DFT results

RhSb2Se8 [P-1, No. 2] was studied in PET-OMAD-S (machine-learned potential) (remark: doubtful: the cell and its end members may not have kept one structure), where its energy of mixing from Rh3Se8 and Sb3Se8 in the R-3 structure equals 30.29 meV/atom.